1. CsZnCl3 (C2/m): r2SCAN+rVV10 formation energy -1.85 eV/atom
2. monoclinic MgMnGe2O6 (C2/c): r2SCAN+U calculated band gap 1.80 eV
3. TlInS2-III: r2SCAN+rVV10 bulk modulus 57 GPa
4. orthorhombic yttrium platinum germanide Y2Pt3Ge5 (Cmc2_1): DFT-r2SCAN formation energy -0.81 eV/atom